Relaxed structures from a DFT study of one impact of a neutral 50 eV Ar atom on bare Si(100), with buckled dimers (p(2×2)); incident along the normal, on a line that passes 1.31 Å from Si 0.7 Å below the top and 0.90 Å from Si 1.4 Å below the top

They can include metastable forms, forms that only their symmetry keeps from distorting, and reference structures, such as a clean host or a free molecule. Many lattices were held, and may come from another functional. Learned potentials proposed many of the starting structures, and made any amorphous part.

A slab after an impact (32 H and 144 Si atoms), relaxed in r2SCAN with the first 64 atoms held:
176
Lattice="10.8715 10.8715 0 -10.8715 10.8715 0 0 0 25.9" pbc="T T F"
H -1.903 3.509 2
H 3.515 3.532 2.007
H -0.791 4.62 2
H 4.622 4.638 2.007
H -4.622 6.233 2.007
H 0.791 6.251 2
H -3.515 7.339 2.007
H 1.903 7.362 2
H -7.338 8.945 2
H 3.533 8.945 2
H -1.92 8.968 2.007
H 8.951 8.968 2.007
H -6.227 10.056 2
H -0.814 10.074 2.007
H 4.644 10.056 2
H 10.057 10.074 2.007
H -10.057 11.669 2.007
H -4.644 11.687 2
H 0.814 11.669 2.007
H 6.227 11.687 2
H -8.951 12.775 2.007
H -3.533 12.798 2
H 1.92 12.775 2.007
H 7.338 12.798 2
H -1.903 14.381 2
H 3.515 14.404 2.007
H -0.791 15.492 2
H 4.621 15.51 2.007
H -4.622 17.105 2.007
H 0.791 17.123 2
H -3.515 18.211 2.007
H 1.903 18.234 2
Si 0 0 2.928
Si -2.718 2.718 2.928
Si 2.718 2.718 2.928
Si -5.436 5.436 2.928
Si 0 5.436 2.928
Si 5.436 5.436 2.928
Si -8.154 8.154 2.928
Si -2.718 8.154 2.928
Si 2.718 8.154 2.928
Si 8.154 8.154 2.928
Si -5.436 10.872 2.928
Si 0 10.872 2.928
Si 5.436 10.872 2.928
Si -2.718 13.589 2.928
Si 2.718 13.589 2.928
Si 0 16.307 2.928
Si -1.359 1.359 4.287
Si -4.077 4.077 4.287
Si 1.359 4.077 4.287
Si -6.795 6.795 4.287
Si -1.359 6.795 4.287
Si 4.077 6.795 4.287
Si -9.513 9.513 4.287
Si -4.077 9.513 4.287
Si 1.359 9.513 4.287
Si 6.795 9.513 4.287
Si -6.795 12.231 4.287
Si -1.359 12.231 4.287
Si 4.077 12.231 4.287
Si -4.077 14.948 4.287
Si 1.359 14.948 4.287
Si -1.359 17.666 4.287
Si -2.725 5.437 5.64
Si -0.01 8.159 5.642
Si 2.721 10.86 5.614
Si 8.155 10.875 5.642
Si -5.439 13.594 5.64
Si 5.457 13.58 5.608
Si -2.725 16.311 5.634
Si 0.009 2.714 5.664
Si 2.704 5.449 5.663
Si -5.389 8.154 5.702
Si 5.439 8.15 5.655
Si -8.143 10.914 5.68
Si -2.716 10.868 5.675
Si 0 13.585 5.66
Si 2.72 16.261 5.679
Si -0.045 19.03 5.651
Si -8.163 8.2 5.873
Si -1.351 4.111 6.999
Si 1.332 6.832 7.022
Si -1.364 9.486 7.037
Si 4.082 9.544 6.986
Si 9.509 9.528 7.019
Si 1.362 12.18 6.971
Si -4.082 12.259 7.013
Si 6.804 12.259 6.987
Si -6.797 14.936 6.994
Si -1.399 14.943 6.995
Si 4.133 14.903 6.994
Si -4.074 17.635 7.003
Si -4.064 6.751 7.073
Si -6.713 9.609 7.135
Si -9.515 12.213 7.068
Si 1.26 17.602 7.07
Si -2.695 2.736 8.326
Si 2.727 8.201 8.342
Si 5.425 10.928 8.338
Si 2.769 13.513 8.275
Si -2.72 19.018 8.329
Si -0.061 5.506 8.392
Si -2.725 8.139 8.434
Si 0.035 10.832 8.369
Si -8.125 13.587 8.379
Si -2.736 13.596 8.391
Si 5.458 16.222 8.416
Si -5.417 16.251 8.363
Si -0.132 16.294 8.428
Si 0.02 21.679 8.415
Si -5.387 11.001 8.508
Si 2.677 19.037 8.476
Si 1.395 14.906 9.482
Si -1.338 1.366 9.646
Si 1.341 4.11 9.618
Si 4.09 6.798 9.615
Si 6.792 9.542 9.613
Si -1.335 12.213 9.663
Si 4.027 17.576 9.71
Si -3.986 4.047 9.792
Si -4.124 9.461 9.775
Si 1.435 9.555 9.794
Si 4.104 12.27 9.782
Si -4.104 14.9 9.824
Si -1.43 17.721 9.811
Si -1.406 6.828 9.901
Si -6.836 12.274 9.876
Si 1.32 20.343 9.915
Si 2.727 5.443 10.929
Si 5.419 8.19 10.925
Si 8.178 10.862 10.941
Si 0.024 13.657 10.855
Si -0.004 2.761 10.957
Si 2.547 16.217 10.976
Si -5.665 8.165 11.099
Si -2.677 10.894 11.081
Si -2.806 16.358 11.141
Si 0.083 8.212 11.169
Si -8.149 10.866 11.244
Si 2.748 10.985 11.215
Si 5.507 13.605 11.161
Si -2.812 5.465 11.312
Si -5.441 13.572 11.303
Si -0.019 18.884 11.323
Si -3.378 8.646 12.191
Si -1.092 15.204 12.23
Si 4.444 15.41 12.289
Si 1.368 6.667 12.424
Si 6.614 6.835 12.446
Si 4.213 9.557 12.442
Si 6.824 12.089 12.445
Si 1.493 12.688 12.384
Si 1.21 1.38 12.45
Si -1.241 4.101 12.47
Si 4.052 4.241 12.474
Si -4.731 6.384 12.539
Si 9.52 9.632 12.478
Si 0.791 16.811 12.524
Si -7.112 9.253 12.609
Si -1.135 9.703 12.554
Si -4.016 12.12 12.604
Si 1.994 3.435 13.147
Si 3.407 7.494 13.124
Si -1.901 13.145 13.135
Si -2.003 2.026 13.15
Si 7.448 8.869 13.151
Si -5.002 9.948 13.337
Si 2.355 14.944 13.276
Si -1.868 7.635 13.616
Si -0.262 11.665 13.621
Si -0.45 0.46 13.88
Si 0.431 5.034 13.874
Si 4.956 5.932 13.886
Si 5.89 10.435 13.876
Si -4.115 7.895 14.454
